manganese monosilicide (space group P6_3/mmc), starting from the wurtzite structure | DFT (LDA) (remark: doubtful: it includes the strain energy of another functional's geometry) | total-energy difference E − E_P213: 911.4 meV per atom
iron monosilicide (space group C2/m) | revPBE (remark: doubtful: it includes the strain energy of another functional's geometry) | total-energy difference E − E_P213: 159.4 meV per atom
cobalt monosilicide (space group F-43m) | TPSS (remark: doubtful: it includes the strain energy of another functional's geometry) | total-energy difference E − E_P213: 1143 meV per atom
RuGe (space group F-43m) | SCAN (remark: doubtful: it includes the strain energy of another functional's geometry) | total-energy difference E − E_P213: 764.6 meV per atom
RuSi (space group P63/mmc), started as wurtzite | SCAN | total-energy difference E − E_P213: 691.5 meV per atom
α-cristobalite silica (space group P4_12_12) | revPBE | total-energy difference E − E_P213: -2.17 meV per atom
CsCl-type nickel monosilicide | DFT (r2SCAN) (remark: doubtful: it includes the strain energy of another functional's geometry) | total-energy difference E − E_P213: 128.8 meV per atom
B2 PtAl | DFT (PBE) (remark: doubtful: it includes the strain energy of another functional's geometry) | total-energy difference E − E_P213: 112.6 meV per atom
CrSi (space group P63/mmc) | MACE-MPA-0 (machine-learned potential) | total-energy difference E − E_P213: 873.3 meV per atom
MgPt (space group Pm-3m) | r²SCAN+rVV10 (remark: doubtful: it includes the strain energy of another functional's geometry) | total-energy difference E − E_P213: -137.8 meV per atom